Ag4/MoS2 monolayer, freestanding, with 1 in 16 top S atoms vacant, lowest form found, unreacted with the surface by r²SCAN+rVV10 (remark: this method missed its lab check; each separated part has a vacancy of its own) -> average adatom–adatom binding energy per atom of the cluster, isolated-adatom reference (positive = attractive) -0.48 eV, detachment energy of one atom to an isolated adatom -0.50 eV, energy to split into supported clusters of 2 and 2 atoms 0.86 eV
F absorbed interstitially just beneath the NiSi(111) surface with Ni/Si termination, axes b < a < c, the most weakly bound atom of an adsorbed layer of 10.4 F atoms/nm² (8 per cell), with the others left on the surface, most stable site up to 2.15 Å deep by r²SCAN+rVV10 on rescaled rev-vdW-DF2 geometries (remark: the same calculation in rev-vdW-DF2 missed its lab check on pure metals; metastable, as a structure with another adatom moved lies lower; reference state: metastable, as a structure with a displaced host atom lies lower) -> relative energy (on-surface fluorine taken as zero) 3.27 eV
a-In-Zn-O (In:Zn = 1:1) containing an H_i defect, mean over 4 sites with 2 Zn around the site by hybrid DFT (HSE06) (remark: a learned potential made the glass; probably too shallow; leaves out levels buried in the valence band; some of its traps are shallow in r2SCAN, and may ionise in a larger cell) -> occupied KS level of H measured from the conduction-band minimum, q = -1 -1.48 eV
copper dialuminide (space group I4/mcm), N-N pair (interstitial N), θ phase structure, 96-site supercell by RPBE on rescaled r²SCAN geometries (remark: not checked against measurements; may not be converged with the k-mesh) -> binding energy of the lowest-energy configuration found (positive = attractive) -0.010 eV
a-Al2O3 slab with 7.2 surface OH per nm², reaction O-H* + GeH4 → O-GeH3* + H2, 1.11 nm² cell, gas at 10 Pa by transition-state theory on r²SCAN+rVV10 (remark: this method missed its lab check on sticking probabilities; a higher saddle may lie on the way; a lower path may exist; one patch of a glass that a learned potential made; other bonds change too; the slab has a lower form) -> log10 kr (reverse reaction, kr in s⁻¹) at 250 °C -4.7, base-10 logarithm of the reactive sticking coefficient, 250 °C -15.8
the gas-phase reaction AsH2Cl → AsH + HCl by ωB97M-V//PBE0-D3(BJ) (remark: not checked against measurements; spin-contaminated; the products need a change of spin) -> HTS − H_reactants at 298 K, single step 228.8 kJ/mol, Gibbs free energy of activation at 298 K and 1 bar (one step) 225 kJ/mol, Gibbs free energy of activation at 500 K and 1 bar (one step) 222 kJ/mol, Gibbs free energy of activation at 700 K and 1 bar (one step) 220 kJ/mol
amorphous HfO2 with 6.7 OH per nm², reaction Ta(NMe2)5 → Ta(NMe2)4* + NMe2* (with one of the surface's OH pulled off it and onto the Ta, so that the unit has no bond to the surface; Ta(NMe2)5 = pentakis(dimethylamido)tantalum), 1.19 nm² cell by ωB97M-V//r²SCAN+rVV10 (remark: r2SCAN+rVV10 missed its lab check on barriers; one patch of a glass that a learned potential made) -> transition-state energy relative to the separated reactants -0.42 eV
aqueous NH3 + Ge(OH)3(OGe(OH)3) reaction that gives Ge(OH)3(NH2) + Ge(OH)4, undissociated molecules at 1 mol/L in pure water, no explicit solvent by PBE0-D3(BJ)/SMD//B3LYP-D4 (remark: checked against only a few measurements) -> ΔG of reaction (25 °C) 13.9 kJ/mol
interstitial H in amorphous In-Ga-Zn oxide (In:Ga:Zn = 3:2:1), 174-atom sample no. 3, Fermi level at the conduction band minimum, against ½H2 by HSE06 (relaxed in HSE06) (remark: a learned potential made the glass; not checked against measurements; includes a lasting rearrangement of the glass) -> formation energy E_f at the most favorable site for OH with two neighboring trapped electrons at charge -1 0.61 eV
InGaZnO4 (amorphous, quench rate = 270 K/ps), O atom (bonded to 2 In and 2 Zn; 2.89 Å from the defect) at interstitial H (charge +1; as a hydroxyl; nearest metals Ga at 2.5 Å, Ga at 2.6 Å, Ga at 2.7 Å, In at 2.8 Å and Zn at 2.8 Å) by DFT (r2SCAN) (remark: such values missed their lab check; a learned potential made the glass; the sign means little, as η is near 1) -> ¹⁷O quadrupolar coupling constant C_Q -2.82 MHz, EFG asymmetry parameter η 0.91
amorphous 2:3:1 indium-gallium-zinc oxide, O atom (bonded to 2 Ga and 1 Zn at 1.83 to 2.06 Å), defect-free, quenched sample 1 by r²SCAN with semicore states (remark: such values missed their lab check; a learned potential made the glass) -> ¹⁷O quadrupolar coupling constant C_Q 5.56 MHz
gas-phase dissociative ionization e⁻ + 2-C4F6 → CF3CC⁺ (rearranged) + CF3 + 2 e⁻, parent molecule: hexafluoro-2-butyne by ωB97M-V//ωB97X-D3(BJ) -> thermodynamic threshold (T = 0 K) 15.27 eV
dissociation of adsorbed SiI2CH3 into adsorbed CH3 and SiI2 on the Si-terminated (112) surface of tetragonal WSi2 by harmonic transition-state theory on optB88-vdW//rev-vdW-DF2 (remark: the same calculation in rev-vdW-DF2 missed its lab check on barriers; only an estimate, as no saddle converged) -> log10(k1/s⁻¹), forward step, T = 200 °C 0.9, log10(k1/s⁻¹), forward step, T = 300 °C 3.0, log10(k1/s⁻¹), forward step, T = 400 °C 4.4
N dangling bond (backed by three Ga) with added H near the interface of SiO2 on GaN(1-100), 0.9 Å into the GaN from interface 2 by hybrid DFT (HSE06) (remark: one site in one model) -> integrated spin density in charge state 0 0.00 Bohr magnetons
the gas-phase ion-pair formation e⁻ + SiH2(thf) → SiH(thf)⁺ + H⁻ + e⁻, thf: tetrahydrofuran by B2GP-PLYP-D3(BJ)//ωB97X-D3(BJ) (remark: not checked against measurements) -> thermodynamic threshold (T = 0 K) 8.28 eV
GaEt3 adsorbed on bare monoclinic ZrO2(-111), coverage 0.75 per nm², intact by r²SCAN+rVV10 (remark: not checked against measurements) -> adsorption energy E_ads (negative = exothermic) -1.83 eV
amorphous SiO2 of low density, one NH3 molecule, at one cell's lowest site, centred 2.39 Å from the nearest atom of the undisturbed glass, closest contact N to Si 1.98 Å, at rest by r²SCAN+rVV10 (remark: the glass is a bond-switching model) -> atoms-in-molecules (AIM) net molecular charge 0.07 e, longest intramolecular bond length 1.022 Å, maximum atomic displacement of the glass 0.34 Å, deformation energy of the glass 1.12 eV
the gas-phase reaction Ti(NEtMe)4 + H2S → Ti(NEtMe)3(SH) + HNEtMe by ωB97M(2)//PBE0-D3(BJ) (remark: not checked against measurements; a lower saddle may have been missed; the barrier from the reactants' complex may be much higher) -> single-step enthalpy barrier at 298 K from separated reactants 7.4 kJ/mol
O at the Rh(111)/TiN(111) coincidence interface with N-terminated TiN, one solute atom per 1.00 nm², matched at 16:13 surface cells, rotated by 13.9°, TiN strained by -0.4% and -0.4% by RPBE (remark: the same calculation in r2SCAN missed its lab check; an idealized interface, with no sites tried inside the TiN) -> change in ideal work of separation per segregant atom, Rice-Wang thermodynamic model, segregant on the TiN fracture surface (negative if embrittling) -1.04 eV
reaction ZrCl4* + SiH3* → ZrCl3* + SiH3Cl* on Si-terminated ZrSi2(021) (axes c < a < b) by harmonic transition-state theory on optB88-vdW//rev-vdW-DF2 (remark: the same calculation in rev-vdW-DF2 missed its lab check on barriers; the saddle has no imaginary mode on a rigid slab) -> log₁₀(k1/s⁻¹), forward step, per site with θ = 1 for each adsorbed reactant, T = 200 °C 0.5, log₁₀(k1/s⁻¹), forward step, per site with θ = 1 for each adsorbed reactant, T = 300 °C 2.5, log₁₀(k1/s⁻¹), forward step, per site with θ = 1 for each adsorbed reactant, T = 400 °C 3.9, log₁₀(k_−1/s⁻¹), reverse step, per site with θ = 1 for each reacting adsorbate, T = 300 °C 8.9
bare Cu(111) surface, reaction HfCl4 → HfCl3* + Cl* at a full inhibitor layer of CF3COOH (bound by CF3COOH → C2O2F3* + ½ H2; 6.1 per nm²), less one molecule per cell,, 1.48 nm² cell, gas at 10 Pa by transition-state theory on r²SCAN+rVV10 (remark: not checked against measurements; from a constrained structure, not a true saddle; the inhibitors move aside, over an unknown barrier; the top may be a constrained point on the way into the layer; with estimated vibrations) -> kB T² d ln k/dT for the reaction from the adsorbed state at 250 °C 0.34 eV, log10 A (s⁻¹), reaction from the adsorbed state, 250 °C 14.0, decadic logarithm of the rate coefficient in s⁻¹ for reaction out of the adsorbed state at 250 °C 10.7, log10 kr (reverse reaction, kr in s⁻¹) at 250 °C 2.0, log10 of the forward turnover frequency in s⁻¹ at 250 °C, neglecting the reverse reaction 3.8
the gas-phase dissociative electron attachment e⁻ + SiBrI → SiI⁻ + Br by r²SCAN-D4//ωB97X-D3(BJ) (remark: not checked against measurements) -> thermodynamic threshold (T = 0 K) 2.01 eV
4H-SiC (space group P63mc), interstitial C, net spin 2 μB at charge 0 and 1 μB at charge -1, in a metastable form at charge -1 by DD-r²SCAN (remark: the spin is unsure) -> configuration-coordinate difference ΔQ between the q = 0 and q = -1 equilibrium geometries 0.62 amu^½ Å, peak atomic displacement for the 0/-1 charge-state pair 0.04 Å
wurtzite GaN (space group P63mc), Mg on Ga's site next to a vacancy of N, charge +1, spin 1/2, about Cs symmetry, nucleus: Ga with 4 N at 1.93 to 2.00 Å, 5.29 Å from the atom with the most spin, mean of 2 alike by DD-PBE0 on HSE06 geometries (remark: this charge is never the stable one) -> e²qQ/h for ⁶⁹Ga 16.6 MHz, spin density integrated over the atom's Voronoi cell 0.003 electrons
gas-phase reaction RhCl(cod) → Rh(cod) + Cl, cod: 1,5-cyclooctadiene by CCSD(T)//PBE0-D3(BJ) (remark: not checked against measurements) -> enthalpy of bond dissociation at 298 K 402.1 kJ/mol
single Cu adatom on a free-standing pristine 1T-PtSe2 monolayer, where it lands, in a periodic sheet of 48 atoms by HSE06+rVV10 on r²SCAN+rVV10 geometries (remark: the spin state depends on the k-mesh) -> top filled electronic level, measured from the vacuum level on the side where the atom sits -5.09 eV, bottom empty electronic level, measured from the vacuum level on the side where the atom sits -4.47 eV
nickel monoaluminide (space group Pm-3m), B_Al by r²SCAN + defect scattering theory (remark: not checked against measurements; may not be converged with the cell's size) -> Δρ0/c in the dilute limit 3.53 μΩ cm per at.%
Si-terminated TaSi2(10-12) slab with one Ag atom substituted for Si in its uppermost atomic plane by rev-vdW-DF2 (remark: this method missed its lab check on pure metals) -> substitutional formation energy E_form (Ag supplied by solid silver, Si removed to solid silicon) 1.52 eV, energy of the impurity at this site relative to the same kind of site 4.2 Å deep (negative means more stable here) -0.75 eV
titanium trialuminide (space group I4/mmm), free-standing 1.93 nm thick (001) film, D022 structure, 9 atomic layers, both faces Al-terminated, 300 K, current along [010] by PBEsol on rescaled r²SCAN geometries (remark: not checked against measurements) -> G_ball/W (ΔEF = -0.2 eV) 10.2 G₀/nm, G_ball/W (ΔEF = -0.1 eV) 9.35 G₀/nm, G_ball/W (ΔEF = +0.1 eV) 9.00 G₀/nm, G_ball/W (ΔEF = +0.2 eV) 9.72 G₀/nm
bare Ru(0001) surface, reaction MoCl5 → MoCl4* + Cl* at a full inhibitor layer of pyridine (bound by pyridine → pyridine*; 2.5 per nm²), 1.57 nm² cell by r²SCAN+rVV10 (remark: includes a rearrangement of the surface; the inhibitors move aside, over an unknown barrier) -> reacting Mo–Cl bond distance at the saddle point 2.98 Å, reacting Mo–Ru bond distance at the saddle point 3.67 Å, reacting Cl–Ru bond distance at the saddle point 3.37 Å
CH3CO adsorbed on Rh(111) by rev-vdW-DF2 (remark: this method missed its lab check) -> formation energy E_f with respect to gaseous CH4, H2O and H2 1.43 eV
diamond cubic elemental silicon (space group Fd-3m), Ni_Si, charge -1, spin 1/2, about Cs symmetry, nucleus: Si with 4 Si at 2.35 to 2.36 Å, 3.85 Å from the atom with the most spin, mean of 2 alike by r²SCAN on HSE06 geometries (remark: not the lowest state that a search found; the ground state is unsure; the isotropic part lacks core polarization) -> isotropic hyperfine constant a(²⁹Si) -28.6 MHz, axial spin-dipolar term b of the ²⁹Si A-tensor (A∥ = a_iso + 2b) -3.66 MHz